InGa<sub>4</sub>AlAs<sub>6</sub> [Pmm2, orthorhombic] (on the lattice of InGa4AlP6) was studied in r2SCAN, where its median energy of the optical transitions equals 4.807 eV.